Computed values

According to r²SCAN+rVV10, the reaction H2 → H* + H* (dissociative adsorption) on bare amorphous InGaZnO4 (1.16 nm² cell) (remark: a product with both H on O may be much lower; one patch of a glass that a learned potential made) has a zero-point correction to the reaction energy (from the separated reactants to the product) of 0.18 eV.